When the (010) surface plane of ordered Sc₀.₅Al₀.₅N (space group Pna2₁) (3.4 Å thick) is calculated with PET-OMat-S (machine-learned potential), the surface energy is 1.51 J/m². We ran PBEsol on an Al-on-Ga substitution (Al_Ga) in chalcopyrite AgGaTe₂ (1/8 substitution) and found that its calculated widest gap near the Fermi level is 0.354 eV and its calculated gap between filled and empty levels is 0.354 eV. When undoped AgGaTe2 (chalcopyrite, I-42d) is measured, the band gap is 1.32 eV (300 K). We ran LDA on CrSi (space group P213) and found that its net moment is 0.00 μB per atom. We ran HSE06@PBE on a neutral O vacancy (V_O) (next to 1 Cd and 3 Zn) in ordered Mg₀.₂₅Cd₀.₂₅Zn₀.₅O (space group P3m1) (calculated in a cell of 32 atoms) and found that its calculated widest gap near the Fermi level is 2.523 eV and its calculated gap between filled and empty levels is 2.523 eV. We ran HSE06+D3(BJ) on CdGaAlTe4 (space group C2) and found that its calculated band gap is 2.09 eV. We ran RPBE on the (111) surface plane of L12 Pt₃Mn (11.3 Å thick) and found that its work function is 4.99 eV. We ran r²SCAN on the (101̄0) surface plane of Hf₂ZrCN₂ (space group P3̄m1) (5.6 Å thick) (remark: doubtful: it includes the strain energy of another functional's geometry) and found that its surface energy is 2.97 J/m². We ran PBEsol on the (001) surface plane of pyrite PtP₂ (5.7 Å thick) and found that its surface energy is 1.41 J/m².